Computed values

Within r²SCAN+rVV10, Mg-doped monoclinic Hf0.5Zr0.5O2 (P21/c) with Mg on 3.12% of cation sites and charge-compensating vacancies on 1.56% of O sites (on a (111) polar-phase template at -2% epitaxial strain, in its own energetically favored orientation, one Zr16Hf15MgO63 quasirandom configuration) (remark: the monoclinic phase is strongly distorted) is found to have a mass density ρ of 7.808 g/cm³ and an effective polar phonon frequency of 304 cm⁻¹.
C at a vacancy trap on the Ti sublattice of titanium aluminide (TiAl) (P4/mmm) (C with 2 Al and 3 Ti neighbors) was studied in r²SCAN+rVV10 on rescaled r²SCAN geometries (remark: not checked against measurements; run without spin, though r2SCAN would give the crystal moments; a site further from the vacancy may bind it more), where its Eb of interstitial C to the vacancy (no ZPE, Eb > 0 for attraction) equals -0.38 eV and its zero-point-corrected vacancy binding energy E_bind of interstitial C (ZPE from r2SCAN, positive when binding is favorable) equals -0.37 eV.
Within scalar-relativistic PBE0, an isolated neutral Fe–Mo atom pair (ΔE = E_pair − ΣE_atom, lowest electronic state identified) (remark: not checked against measurements) is found to have an interaction potential at an internuclear distance of 1.2 Å of 32.36 eV, an interaction potential at an internuclear distance of 1.3 Å of 17.75 eV, an interaction potential at an internuclear distance of 1.4 Å of 9.343 eV, an interaction potential at an internuclear distance of 1.5 Å of 4.761 eV, an interaction potential at an internuclear distance of 1.6 Å of 2.464 eV and an interaction potential at an internuclear distance of 1.8 Å of 0.887 eV.
Within r²SCAN+rVV10, the TaC(100)-supported Ag_2 cluster (bare support) (most stable isomer not lying flat on the surface) is found to have a shortest Ag-Ag bond length in the cluster of 2.54 Å, a shortest adsorbate–C(surface) distance of 2.16 Å, a Σq_Bader over the cluster atoms of -0.20 e, a net Hirshfeld spin moment of the cluster of 0.0 Bohr magnetons and an adhesion energy of the cluster to the support, without cluster relaxation energy (positive = attractive) of 1.76 eV.
A Ga atom (bonded to 5 O; 3.45 Å from the defect) at an O vacancy holding one H (charge -1; as H on metal; the missing O was bonded to 1 In, 2 Ga and 1 Zn; nearest metals Zn at 1.8 Å, Ga at 2.2 Å, Ga at 2.4 Å, In at 2.5 Å and Ga at 2.9 Å) in amorphous InGaZnO4 was studied in HSE06 on r²SCAN geometries (remark: such values missed their lab check; a learned potential made the glass; it may ionize in a larger cell; metals trap two of the electrons, and in HSE06 such forms are almost never as stable as charge +1; includes a lasting rearrangement of the glass), where its ⁷¹Ga NMR quadrupolar coupling parameter C_Q equals -21.5 MHz.
Within PBEsol on HSE06 geometries, an yttrium interstitial in c-silicon (charge 0, spin 3/2, about Td symmetry, nucleus: Y with 10 Si at 2.56 to 2.84 Å, part of the defect and with the most spin) (remark: the ground state is unsure; probably depends on the cell's size) is found to have a net spin within the atom's Voronoi cell of 0.304 electrons.
A hydrogen interstitial in nickel disilicide (NiSi2) (Fm-3m) was studied in RPBE + defect scattering theory (remark: not checked against measurements; the real crystal may never be dilute in its defects; another form may be the real one), where its Δρ0/c in the dilute limit equals 0.582 μΩ cm per at.%.
Iridium on a lattice site in germanium-I (at the experimental lattice parameters, charge state +1) was studied in r2SCAN (remark: such values missed their lab check; one k-point can split like atoms by about 0.3 eV), where its germanium 2p initial-state chemical shift in binding energy, referenced to the perfect lattice and averaged over the 3 atoms in the lower-valued of 2 distinct sets lying 2.4 Å from the centre of the defect equals 0.06 eV, its initial-state chemical shift of the germanium 2p binding energy, referenced to the perfect lattice, for the atom with the higher value of 2 distinct kinds lying 2.4 Å from the centre of the defect equals 0.13 eV and its initial-state chemical shift of the Ge 2p binding energy with respect to the defect-free host, averaged over 11 atoms located 4.0 Å from the center of the defect equals 0.16 eV.